First-principles data

transition-state theory on ωB97M-V//r2SCAN+rVV10 predicts that the reaction O-H* + Ru(EtCp)2 → O-Ru(EtCp)* + EtCpH (Ru(EtCp)2 = bis(ethylcyclopentadienyl)ruthenium) at a full inhibitor layer of trimethoxy(propyl)silane (bound by Si(nPr)(OMe)3 + H* → SiC5H13O2* + CH4O; 2.8 per nm²) on amorphous SiO2 with 4.1 OH per nm² (1.45 nm² cell, gas at 10 Pa) (remark: not checked against measurements; from a constrained structure, not a true saddle; one patch of a glass that a learned potential made; the slab has a lower form; with estimated vibrations) has a log10 of the rate constant of the reaction from the adsorbed state in s⁻¹ (250 °C) of -54.6.
ωB97M-V//ωB97X-D3(BJ) predicts that the gas-phase dissociative electron attachment e⁻ + RhClBr2 → RhClBr⁻ + Br (remark: not checked against measurements; a ground state's spin is unsure) has a thermochemical threshold energy at 0 K of -1.97 eV.
r2SCAN meta-GGA gives antimony-doped SiGe (F-43m) with a dopant concentration of 2.2×10²⁰ atoms/cm³ (0.926% of the silicon replaced) (ordered alloy, periodic array of neutral dopants, at the undoped r2SCAN lattice) (remark: the same calculation in HSE06 missed its lab check) a change from spin-orbit coupling in the optical effective mass (undoped host with as many electrons in rigid bands) of -1 %.
r2SCAN meta-GGA gives (Zn, V)-codoped w-AlN with Zn on 8.33% and V on 4.17% of cation sites (stress-free, one quasi-random Al42Zn4V2N48 cell, uniform polarization reversal through the layered hexagonal structure) (remark: the same calculation in r2SCAN+rVV10 missed its lab check; real films switch at far lower fields) an intrinsic coercive field from the path's steepest slope (forward) of 29.8 MV/cm and an intrinsic coercive field from the path's steepest slope (backward) of 29.9 MV/cm.